Task: estimate the B2GP-PLYP-D3(BJ)//ωB97X-D3(BJ) result for gaseous Mo(cod)(CO) (name: carbonyl(1,5-cyclooctadiene)molybdenum) (remark: not checked against measurements).
Answer: IP_vert 6.31 eV and adiabatic ionization energy (AIE) 5.96 eV